Simulation summary

hexagonal Ti$_{2}$Sn in P6$_{3}$/mmc / PBE / incompressibility 114 GPa